Within RPBE//rev-vdW-DF2, the dissociation of adsorbed MoF5 into adsorbed MoF4 and F on Mo(321) (remark: this method puts whole depositions too far uphill) is found to have a reaction energy (each species adsorbed separately) of -1.40 eV.